{"compound": "amorphous SiO₂ surface model (OH coverage = 4.1 nm⁻²)", "system": "band of the Si-O stretch of OH bonded to Si (mixed with the bend of OH bonded to Si; motion of the slab's own bonds; one mode per cell) at the reacting site after the step O-H* + SiH2I2 → O-SiH2I* + HI, 1.5 nm² surface cell", "method": "PBEsol", "remark": "one small patch, and a learned potential made the glass; the product may have lower forms", "mean bond length ⟨r⟩ of the stretching bonds [Å]": 1.639}
{"compound": "clean 2×1-reconstructed Si(001) surface", "system": "band of the Si-Si stretch of SiH2 bonded to two Si (mixed with the motion of the slab's own bonds; Si-Si stretch of SiH2 bonded to Si; one mode per cell) at the reacting site after the step Si2H6(g) → Si2H5* + H* (at the two atoms of one dimer (bare Si and bare Si)), 2.4 nm² surface cell", "method": "r2SCAN+rVV10", "remark": "the product may have lower forms", "mean bond length ⟨r⟩ of the stretching bonds [Å]": 2.343, "longitudinal Cartesian force constant between the bonded atoms [eV/Å²]": 8.6, "assigned motion's contribution to the vibrational band [%]": 55}